Calculated properties

A Hf atom (bonded to 6 O at 1.98 to 2.38 Å; 3.1 Å into the monoclinic HfO2(001) from the electrode's outer plane) in a stack of Ti3AlC(001)/m-HfO2(001)/Ti3AlC(001) MIM structure was studied in LAK ΔSCF on r²SCAN geometries (remark: atoms' shifts narrowly missed their lab check; one small model of the interface; the stack's own moments are left out; a final state screened by an electron from the metal, up to 1 eV under the poorly screened one; the oxide's binding energies are probably too high), where its difference of the Hf 4f binding energy from that of gaseous HfF4 (the solid's counted from the Fermi level, and the gas's from the vacuum level) equals -8.22 eV.

Within HSE06 ΔSCF on r²SCAN geometries, an In atom (with a share of the trapped electrons; neighbours O at 2.21, 2.24 and 2.26 Å; nearest metal Zn at 2.76 Å; 3.15 Å from the defect) at interstitial H (charge -1; as a hydroxyl; nearest metals In at 2.6 Å, Zn at 2.7 Å, In at 2.7 Å, Ga at 3.0 Å and Ga at 3.1 Å) in a-InGaZnO4 at a low density of 4.75 g/cm³ (remark: not checked against measurements; a learned potential made the glass; metals trap two of the electrons, and in HSE06 such forms are almost never as stable as charge +1; without the cell's charged background, about 0.2 eV higher per unit of positive charge) is found to have a core-level In 3d binding-energy shift (relative to its element's mean in the defect-free film) of -0.02 eV.

An interstitial argon atom in anatase O2Ti was studied in DD-RSH-CAM (remark: the guest may have taken a host atom's site), where its distance from the Ar atom to its nearest neighbour, Ti (charge +2) equals 2.41 Å.

the gas-phase dissociative ionization e⁻ + MeOH → CH2OH + H⁺ + 2 e⁻ (parent molecule: methanol) was studied in B2GP-PLYP-D3(BJ)//ωB97X-D3(BJ) (remark: this method's mean absolute error is over its lab check's limit), where its thermochemical threshold energy at 0 K equals 17.56 eV.

Within r2SCAN meta-GGA, an extra Li atom in porous organosilicate glass (SiCOH) with two methyl groups to three Si (charge 0, mean over cells) (remark: the glass is a bond-switching model) is found to have a Bader charge of Li (at the start of migration) of 0.30 e, a net spin moment (at the start of migration) of 1 μB, a distance from Li to its nearest atom (at the start of migration) of 2.05 Å and a strain energy of the glass (at the start of migration) of 0.20 eV.

Within HSE06 on r²SCAN geometries, an In atom (bonded to 5 O; 2.62 Å from the defect) at an O vacancy (charge +2; the missing O was bonded to 4 In; nearest metals In at 2.1 Å, In at 2.5 Å, In at 2.6 Å, In at 2.7 Å and Zn at 3.6 Å) in amorphous In-Ga-Zn oxide (In:Ga:Zn = 2:1:1) (remark: such values missed their lab check, which had only other elements; a learned potential made the glass) is found to have a quadrupole coupling C_Q of ¹¹⁵In of -209 MHz.

Within r²SCAN molecular dynamics, a recoil event initiated on the germanium sublattice of ordered Si0.5Ge0.5 (F-43m, cubic) (PKA coordinated by 4 Si, 144-atom supercell, 0 K, recoil direction [-0.2 -1 -0.57], 29° from the direction to a bonded neighbor, impact parameter 1.2 Å with the Si atom 2.1 Å ahead) (remark: not checked against measurements) is found to have an energy stored in the relaxed damage (after a recoil of 22.6 eV) of 7.02 eV and an energy stored in the relaxed damage (after a recoil of 24.8 eV) of 7.12 eV.

The reaction HfCl4 → HfCl3* + Cl* on W(110) surface covered by half a monolayer of oxygen on triply coordinated sites in a (2×1) pattern (1.13 nm² periodic slab model) was studied in rev-vdW-DF2//r²SCAN+rVV10 (remark: not checked against measurements), where its reaction energy (from the separated reactants to the adsorbed products) equals -1.89 eV.

the coincidence interface of Rh(111) with Ti(0001) (matched at 16:13 surface cells, rotated by 13.9°, Ti strained by 1.6% and 1.6%) was studied in DFT (PBEsol) (remark: not checked against measurements; an idealized interface), where its work of cleaving inside the Rh, leaving its interfacial layer attached equals 3.63 J/m².

Within optB88-vdW//rev-vdW-DF2, the elementary step MoF3* + * → MoF2* + F* on Mo(110) (remark: this method puts whole depositions too far uphill) is found to have a reaction energy (each species adsorbed separately) of -0.47 eV.

The band of the antisymmetric Hf-Cl stretch of Cl bonded to Hf (mixed with the torsion of OH bonded to Si; one mode per cell) at the reacting site before the step O-HfCl3* + N2H4 → O-HfCl2(NHNH2)* + HCl (earlier: HfCl4 binds at O-H and loses Cl as HCl) on SiO2(101) (α-cristobalite, 4.9 single silanols/nm²) (slab model with a cell area of 1.6 nm²) was studied in DFT (PBEsol) (remark: such values missed their lab check in r2SCAN+rVV10; less sure, as it couples to atoms that were held), where its harmonic wavenumber equals 343 cm-1.

Within LAK + Landauer transport, the MnP-type NiSi(010) / 3.5 O atoms per nm² / MnP-type NiSi(010) junction (listed from the bottom up, close-packed rows parallel) (remark: the same calculation in r2SCAN missed its lab check on sharp joins of pure metals; an idealized interface; a lower structure may exist) is found to have a specific resistance of 1.33 fΩ m², a mean electron reflection probability of 42.4 % and a Landauer conductance per area of 0.3195 ×10¹⁵ S/m².

An interstitial oxygen atom adjacent to oxygen at the nitrogen position in beta-N4Si3 (minimum-energy configuration at every charge state) was studied in DD-r²SCAN (remark: not checked against measurements), where its relaxation volume (charge 0) equals 2.9 Å³.

Within r2SCAN meta-GGA, Cl on O's site next to a vacancy of O in monoclinic ZrO2 (P21/c) (charge +3, on the O site with 3 Zr at 2.05 to 2.16 Å, atom: Zr with 5 O at 2.00 to 2.18 Å and 1 Cl at 2.51 Å, 2.4 Å from the defect) is found to have a Bader charge of Zr (ground state) of 2.58 e and a change in the Bader charge of Zr (from the perfect crystal) of -0.08 e.

A surface Ru atom (bonded to 6 Al and 4 Ru, and to Cl of the adsorbate; level with the adsorbate-free surface's top heavy atom; one of 2 alike) beside reacted ClF3 (split into Cl (on Al and Ru), F (on Al and Ru) and 2 × F (on Al)) on pristine RuAl(110) (1.00 nm⁻² coverage) was studied in RPBE ΔSCF on r²SCAN+rVV10 geometries (remark: its lab check passed, but had no case like this; other products may be lower), where its core-level Ru 3d5/2 binding-energy shift (relative to the substrate's own line) equals -0.13 eV.

a slab model of the orthorhombic Pbcn Hf0.5Zr0.5O2 (001) surface (free-standing, 6 cation layers) (indices defined for lattice constants 5.0, 5.7, 5.2 Å, hafnium and zirconium occupying alternate planes, double-sided adsorption with 1 H2O per side in a 28 Å² cell) was studied in r²SCAN on r²SCAN+rVV10 geometries (remark: not checked against measurements; sensitive to the arrangement of H), where its magnitude of the difference between its faces' vacuum levels equals 0.00 eV.

Within r2SCAN meta-GGA, an Ta-terminated rock-salt TaN(111) barrier layer of 11 atomic planes between fcc Ir(111) leads (stack listed bottom to top, 4:3:4 surface unit cells, maximum strain 0.7%, twist between close-packed rows of successive crystals 30° then 30°, leads twinned) (remark: an idealized interface) is found to have a net Bader charge per area of the lower Ir of -7.6 e/nm², a net Bader charge per area of the TaN of 15.2 e/nm² and a net Bader charge per area of the upper Ir of -7.6 e/nm².

oxygen interstitial in the subsurface region of tetragonal MoSi2(112) (Si-terminated) (O: 1.2 at./nm², strongest-binding site ≤ 2.15 Å deep) was studied in rev-vdW-DF2 (remark: this method missed its lab check on pure metals), where its absorption energy (O taken from gaseous H2O minus H2, negative if exothermic) equals 1.55 eV and its energy relative to O on the surface equals 2.47 eV.

Within PBEsol + Boltzmann transport with a constant relaxation time, CuLuSn (P63mc, hexagonal) (structure optimized with r2SCAN) (remark: the same calculation in r2SCAN missed its lab check on Hall coefficients for a constant mean free path; the mean Hall coefficient's sign depends on the scattering that is assumed; so anisotropic that a polycrystal's value can lie far from the mean) is found to have an ordinary weak-field Hall coefficient at 295 K (negative if electron-like) (field along a) of 8.85 ×10⁻¹⁰ m³/C, an ordinary weak-field Hall coefficient at 295 K (negative if electron-like) (field along c) of 18.3 ×10⁻¹⁰ m³/C and an ordinary weak-field Hall coefficient at 295 K (negative if electron-like) (averaged over directions) of 12.0 ×10⁻¹⁰ m³/C.

Within DFT (PBEsol), the [1-10] step on the (110) surface of Ta (Im-3m, cubic) (Ta atom coordinated by 11 atoms within 3.41 Å, non-reconstructed (5 5 -2) vicinal with single-height steps separating terraces of width 8.2 Å) is found to have an outward displacement from the bulk site (normal to the vicinal surface) of -0.01 Å, a mean change in its bond lengths from the bulk of -0.7 % and a centre of its occupied d states (relative to the Fermi level) of -1.58 eV.

A Cl atom (bonded to 2 In of the surface) of reacted SiMe3Cl (split into C3H9Si (on O) and Cl (on In)) on C-type (bixbyite) In2O3(111) without adsorbates (0.56 nm⁻² coverage) was studied in PBEsol ΔSCF on r²SCAN+rVV10 geometries (remark: its lab check passed, but had no case like this; other products may be lower), where its core-level Cl 2p3/2 binding energy (from the vacuum level of the adsorbate-free surface, calibrated to one measured line) equals 203.54 eV.

an isolated pair of neutral N and Se atoms (lowest electronic state found, spin-unrestricted) was studied in scalar-relativistic r²SCAN, where its net number of unpaired spins (0.9 Å apart) equals 1, its net number of unpaired spins (1 Å apart) equals 1, its net number of unpaired spins (1.1 Å apart) equals 1, its net number of unpaired spins (1.2 Å apart) equals 1, its net number of unpaired spins (1.3 Å apart) equals 1 and its net number of unpaired spins (1.4 Å apart) equals 1.

An O atom (bonded to 2 Ga; to 3 Ga without the defect; 1.61 Å from the defect) at interstitial H (charge -1; as a hydroxyl; nearest metals Ga at 2.4 Å, Ga at 2.4 Å, In at 2.5 Å, In at 2.6 Å and Ga at 3.0 Å) in In-Ga-O in the amorphous phase (In:Ga at. ratio 1:5) was studied in LAK on r²SCAN geometries (remark: such values missed their lab check; a learned potential made the glass; metals trap two of the electrons, and in HSE06 such forms are almost never as stable as charge +1), where its quadrupole coupling C_Q of ¹⁷O equals -4.23 MHz.

Within r²SCAN on r²SCAN+rVV10 geometries, one NO molecule in hydrogenated amorphous carbon (a-C:H) with 36% H (modelled as C96H54) (at one cell's lowest site, centred 2.64 Å from the nearest atom of the undisturbed glass, closest contact N to H 2.37 Å) (remark: not checked against measurements; the glass is a bond-switching model; the search can miss sites where the gas takes an electron or reacts) is found to have a solution energy (from the free gas, negative if bound) of -0.13 eV.